- WS2 (dopant: P, doping density: 10^15.6/cm³, growth: 900 °C at anion share 0): VASP (PBEsol) log10 of the holes per cm³ 15.58, supersaturation -0.616 eV
- GaAs (dopant: Zn, doping density: 10^20.56/cm³, growth: 1000 °C at anion share 0.8): VASP (PBEsol) log10 of the holes per cm³ 20.56, log10 of the compensating charge per cm³ 17.74, log10 of the solubility per cm³ 20.93, supersaturation -0.284 eV
- Ge, doped with 10^20 cm⁻³ Ga, grown at 900 °C: VASP (PBEsol with hybrid band edges) log10 of the holes per cm³ 20.00, log10 of the solubility per cm³ 20.67, supersaturation -0.464 eV
- zinc-doped GaSb with a dopant concentration of 10^20.1 cm⁻³, annealed at 400 °C after growth at 700 °C, an anion share of 0.8 and a hydrogen partial pressure of 10^−1 bar: VASP (PBEsol) log10 of the holes per cm³ 20.10, acceptor level 0.0105 eV, log10 of the solubility per cm³ 20.76, supersaturation -0.492 eV
- 4H-SiC grown at T = 2050 °C with anion share 1 and doped with Al to 10^20.1 cm^-3: our DFT code (r2SCAN) log10 of the holes per cm³ 19.57, acceptor level 0.160 eV, log10 of the compensating charge per cm³ 15.37, supersaturation -0.434 eV
- ZnTe (dopant: P, doping density: 10^19.22/cm³, growth: 1000 °C at anion share 0): our DFT code (r2SCAN) log10 of the holes per cm³ 19.22, log10 of the compensating charge per cm³ 15, supersaturation -0.613 eV
- GaAs (dopant: Be, doping density: 10^18.2/cm³, growth: 600 °C at anion share 0.35): VASP (PBEsol with hybrid band edges) log10 of the holes per cm³ 18.20, acceptor level 0.0202 eV, log10 of the compensating charge per cm³ 12.26, supersaturation -0.382 eV
- solid solution of 40 mol% MoS2 in MoSe2, Ta-doped at a level of 10^20.7 cm⁻³, grown under hydrogen (10^−4 bar, 1100 °C, anion share 0.3) and thermally annealed at 675 °C: HSE06 defect energies in mass action (remark: hydrogen from H2 or its compound with the anion, whichever gives it the lower chemical potential) log10 of the holes per cm³ 20.70, log10 of the solubility per cm³ 20.88, supersaturation -0.130 eV
- GaSe, doped with 10^18.5 cm⁻³ Zn, grown at 900 °C with anion share 0.7: VASP (PBEsol with hybrid band edges) log10 of the holes per cm³ 15.33, log10 of the compensating charge per cm³ 18.23, log10 of the solubility per cm³ 18.59, supersaturation -0.0355 eV
- diamond (C), doped with 10^19.65 cm⁻³ B, grown at 1700 °C: VASP (PBEsol with hybrid band edges) log10 of the holes per cm³ 17.56, log10 of the solubility per cm³ 19.76, supersaturation -0.0774 eV
- SnS (dopant: K, doping density: 10^19.1/cm³, growth: 400 °C at anion share 1): our DFT code (r2SCAN) log10 of the holes per cm³ 19.81, acceptor level 0.00141 eV, log10 of the compensating charge per cm³ 12.39, supersaturation 0.0497 eV
- CdTe, doped with 10^17 cm⁻³ Li, grown at 700 °C with anion share 1: VASP (PBEsol) log10 of the holes per cm³ 17.80, log10 of the compensating charge per cm³ 14.39, log10 of the solubility per cm³ 20.90, supersaturation -0.872 eV
- CuI (dopant: Li, doping density: 10^18.3/cm³, growth: 350 °C at anion share 0.6): VASP (PBEsol with hybrid band edges) log10 of the holes per cm³ 18.92, log10 of the compensating charge per cm³ 18.26